DFT results

According to rev-vdW-DF2, an ultrathin sheet of Hf1 S1 Te5 Zr2 (space group Cm) (1L nanosheet) has a mean density of states in a window of roughly ±0.2 eV centred on EF of 0.265 states/eV per atom.
At the r2SCAN+SOC level, MoAl intermetallic (space group Fd3̄m) shows a mean density of states in a window of roughly ±0.2 eV centred on EF of 0.240 states/eV per atom.
According to vdW-DF3-opt1, SrTl3 (space group Pm-3m) has a mean density of states in a window of roughly ±0.2 eV centred on EF of 0.646 states/eV per atom and an average Fermi velocity of 8.062 10⁵ m/s.
At the HISS level, the (110) surface of CuZnBi (space group F-43m) (10.9 Å film) shows a mean density of states in a window of roughly ±0.2 eV centred on EF of 0.267 states/eV per atom.
According to PBEsol, the (110) facet of MoRuAl intermetallic (space group I4mm) (10.4 Å thick film) has a mean density of states in a window of roughly ±0.2 eV centred on EF of 0.609 states/eV per atom.
At the PBEsol level, the (100) facet of scandium boride (ScB₄) (space group P4/mbm) (13.8 Å thick film) shows a mean density of states in a window of roughly ±0.2 eV centred on EF of 0.191 states/eV per atom.
At the PBEsol level, the (101̄0) facet of Ti₂Pt₃Cu₃ intermetallic (space group R32) (6.1 Å thick film) shows a mean density of states in a window of roughly ±0.2 eV centred on EF of 0.758 states/eV per atom.
At the r²SCAN level, a (0001) film of ScZr3In3 (about 12 Å thick (on the ordered crystal's own axes), with Al for the outermost In) shows a mean density of states in a window of roughly ±0.2 eV centred on EF of 0.802 states/eV per atom.
According to PBEsol, the (100) facet of WMo₈ intermetallic (space group I4/mmm) (9.4 Å thick film) has a mean density of states in a window of roughly ±0.2 eV centred on EF of 1.000 states/eV per atom.
According to r2SCAN+SOC, Ga3 Ge2 Pt1 Sc2 Y1 (space group Amm2) has a mean density of states in a window of roughly ±0.2 eV centred on EF of 0.435 states/eV per atom.
At the r²SCAN level, the (101̄0) facet of TiNbFe₄ intermetallic (space group P3̄m1) (12.1 Å thick film) (remark: doubtful) shows a mean density of states in a window of roughly ±0.2 eV centred on EF of 0.884 states/eV per atom, a spin polarization P close to the Fermi level of -7.66 % and a largest on-site spin moment of 2.745 μ_B.
According to r2SCAN-L, Ba₂RhPdGa intermetallic (space group P4/nmm) (remark: doubtful) has a mean density of states in a window of roughly ±0.2 eV centred on EF of 0.406 states/eV per atom.
At the r2SCAN+D3(BJ) level, the (100) facet of barium iridium tin germanide (BaIrSnGe) (space group P4/nmm) (8.4 Å thick film) (remark: doubtful) shows a mean density of states in a window of roughly ±0.2 eV centred on EF of 0.395 states/eV per atom.
At the HISS level, a (101̄0)-oriented film of PtAg₅ intermetallic (t_film ≈ 13 Å, surface ∥ parent {11-20}_hex, Hg replacing the outermost Ag) shows a mean density of states in a window of roughly ±0.2 eV centred on EF of 0.234 states/eV per atom.
According to HSE06, the (101̄1) facet of cobalt telluride (Co₅Te₆) (space group R3̄) (10.8 Å thick film) has a mean density of states in a window of roughly ±0.2 eV centred on EF of 0.365 states/eV per atom.
At the HISS+SOC level, the (110) facet of lanthanum rhodium germanide (LaRhGe) (space group I4₁md) (4.6 Å thick film) shows a mean density of states in a window of roughly ±0.2 eV centred on EF of 0.628 states/eV per atom.
According to r²SCAN, ThCd2 (space group P6/mmm) (remark: doubtful) has a mean density of states in a window of roughly ±0.2 eV centred on EF of 0.811 states/eV per atom and an average Fermi velocity of 4.412 10⁵ m/s.
According to BEEF-vdW, the (001) facet of hafnium cobalt silicide (HfCoSi) (space group Pnma) (10.5 Å thick film) has a mean density of states in a window of roughly ±0.2 eV centred on EF of 0.870 states/eV per atom.
According to LDA, the (100) facet of WRhNi₆ intermetallic (space group I4/mmm) (7.3 Å thick film) has a mean density of states in a window of roughly ±0.2 eV centred on EF of 1.184 states/eV per atom, a spin polarization P close to the Fermi level of -1.07 % and a largest on-site spin moment of 0.009 μ_B.
At the r²SCAN level, chromium cobalt germanide (CrCo₂Ge) (space group Fm3̄m) shows a mean density of states in a window of roughly ±0.2 eV centred on EF of 0.472 states/eV per atom, an average Fermi velocity of 2.779 10⁵ m/s, a spin polarization P close to the Fermi level of 95.92 % and a largest on-site spin moment of 2.287 μ_B.
At the HSE12s level, Cu₄Al intermetallic (space group P3̄m1) shows a mean density of states in a window of roughly ±0.2 eV centred on EF of 0.215 states/eV per atom.
According to HSE06, ScMnRuSi2 (space group I-4m2) has a mean density of states in a window of roughly ±0.2 eV centred on EF of 0.267 states/eV per atom, a spin polarization P close to the Fermi level of 14.26 % and a largest on-site spin moment of 3.515 μ_B.
According to optB88-vdW, the (100) surface of LaRh2P2 (space group I4/mmm) (4.1 Å film) has a mean density of states in a window of roughly ±0.2 eV centred on EF of 0.971 states/eV per atom.
According to r2SCAN+rVV10, the (010) facet of Ca₃Zn₄ intermetallic (space group Immm) (11.1 Å thick film) has a mean density of states in a window of roughly ±0.2 eV centred on EF of 0.652 states/eV per atom.